compound; symmetry; functional; result
MgIr2Ga; Fm-3m; r2SCAN; "nearest neighbours (Ir–Ga) 2.63 Å; nearest neighbours (Mg–Ir) 2.63 Å"
BaAu6Sn2; P4/mmm; HSE06; theoretical band gap 0.00 eV
MnHCl3; P-1; HSE06; theoretical least direct gap 4.72 eV
La12Co6Ag; Im-3; r2SCAN; "mean Bader charge (La) 0.83 e; mean Bader charge (Co) -1.32 e; mean Bader charge (Ag) -1.50 e"